{"formula": "substitutional F at the O site in amorphous InGaZnO4 quenched at 270 K/ps", "case": "O site with Zn–O = 1.93 Å and In–O = 2.06, 2.13 Å before defect formation", "xc": "HSE06", "remark": "a learned potential made the glass; not checked against measurements; one site in one model", "Fermi level, counted upwards from the conduction band minimum, at which the ion takes two electrons and parts into a neutral O vacancy and a distant ion (charge +1) [eV]": 0.80}